* ordered Rb₀.₅K₀.₅Br₃ in P2/m: r2SCAN with independent particles and HSE06's gap, where absorption reaches 1 per μm (remark: by direct transitions alone, 0.26 eV above the indirect gap) absorption onset (α = 1 μm⁻¹) 3.53 eV
* sodium copper indium oxide NaCuIn₂O₄ in P3̄m1: r2SCAN with independent particles and HSE06's gap, where absorption reaches 1 per μm (remark: by direct transitions alone, 2.31 eV above the indirect gap) absorption onset (α = 1 μm⁻¹) 3.92 eV
* InSn2Cl5 in P21/c: r2SCAN+rVV10 with independent particles and HSE06's gap, where absorption reaches 1 per μm absorption onset (α = 1 μm⁻¹) 3.41 eV
* thallium platinum bromide Tl₂PtBr₄ in I4/mmm, gap: HSE06, wavelength: 589, thickness: 500: r2SCAN with independent particles and HSE06's gap, where absorption reaches 1 per μm (remark: by direct transitions alone, 1.72 eV above the indirect gap) absorption onset (α = 1 μm⁻¹) 3.91 eV
* silver bismuth titanium oxide AgBiTi₂O₆ in Cm, gap: HSE06, wavelength: 1550, thickness: 500: r2SCAN with independent particles and HSE06's gap, where absorption reaches 1 per μm (remark: by direct transitions alone, 0.19 eV above the indirect gap) absorption onset (α = 1 μm⁻¹) 3.55 eV
* CdAs₂O₆ (cadmium metaarsenate) in P3̄1m: r2SCAN with independent particles and HSE06's gap, where absorption reaches 1 per μm (remark: by direct transitions alone, 0.49 eV above the indirect gap) absorption onset (α = 1 μm⁻¹) 4.65 eV
* Ba₂UO₂Br₂F₄ in I4/mmm: an independent-particle absorption spectrum (r2SCAN, shifted to HSE06's gap) absorption onset (α = 1 μm⁻¹) 3.83 eV, independent-particle electronic dielectric constant 2.96, νd 40.6, polarization-dependent absorption edge shift 0.01 eV, theoretical offset of the absorption edge above Eg 0.05 eV
* lithium titanium sulfide Li₂TiS₃ in Fddd, gap: G0W0, wavelength: 589, thickness: 500: r2SCAN+rVV10 with independent particles and G0W0's gap, where absorption reaches 1 per μm (remark: 0.32 eV above the gap) absorption onset (α = 1 μm⁻¹) 2.04 eV
* Si₄OCl₄ in Amm2: an independent-particle absorption spectrum (r2SCAN+D4, shifted to HSE06's gap) (remark: by direct transitions alone, 0.44 eV above the indirect gap) absorption onset (α = 1 μm⁻¹) 2.42 eV
* BaCaNI in R-3m: r2SCAN+rVV10 with independent particles and HSE06's gap, where absorption reaches 1 per μm (remark: 0.56 eV above the gap) absorption onset (α = 1 μm⁻¹) 2.78 eV
* sodium copper arsenide Na₂CuAs in Cmcm: an independent-particle absorption spectrum (r2SCAN, shifted to HSE06's gap) (remark: by direct transitions alone, 0.34 eV above the indirect gap) absorption onset (α = 1 μm⁻¹) 1.63 eV
* ordered Mg₀.₇₅Zn₀.₂₅O in I4/mmm, gap: HSE06, wavelength: 589, thickness: 500: r2SCAN with independent particles and HSE06's gap, where absorption reaches 1 per μm (remark: by direct transitions alone, 1.07 eV above the indirect gap) absorption onset (α = 1 μm⁻¹) 5.47 eV
* Cs₂VOCl₅ in I4mm: an independent-particle absorption spectrum (r2SCAN, shifted to HSE06's gap) (remark: by direct transitions alone, 0.24 eV above the indirect gap) absorption onset (α = 1 μm⁻¹) 2.31 eV
* barium magnesium molybdenum nitride Ba₂MgMoN₄ in P2₁: r2SCAN with independent particles and HSE06's gap, where absorption reaches 1 per μm (remark: by direct transitions alone, 0.07 eV above the indirect gap) absorption onset (α = 1 μm⁻¹) 3.70 eV
* mercury tin fluoride Hg₃SnF₆ in P2₁/c, gap: G0W0, wavelength: 589, thickness: 500: r2SCAN with independent particles and G0W0's gap, where absorption reaches 1 per μm (remark: by direct transitions alone, 0.10 eV above the indirect gap) absorption onset (α = 1 μm⁻¹) 4.68 eV
* sodium palladium telluride Na₂PdTe₂ in Cmc2₁, gap: own, wavelength: 2000, thickness: 500: r2SCAN with independent particles and r2SCAN's gap, where absorption reaches 1 per μm (remark: by direct transitions alone, 0.53 eV above the indirect gap) absorption onset (α = 1 μm⁻¹) 1.22 eV